DFT results

pristine Rh(111), surface Rh atom (bonded to 9 Rh, and to C and Al of the adsorbate; 0.2 Å above the adsorbate-free surface's top heavy atom) beside reacted AlMe2Cl (split into CH3AlCl (on Rh) and CH3 (on Rh)), coverage 1.01 × 10¹⁴ cm⁻²; PBEsol ΔSCF on r2SCAN+rVV10 geometries (remark: its lab check passed, but had no case like this; other products may be lower); core-level Rh 3d5/2 binding energy (from the Fermi level, calibrated to one measured line): 307.09 eV; core-level Rh 3d5/2 binding-energy shift (relative to the substrate's own line): -0.13 eV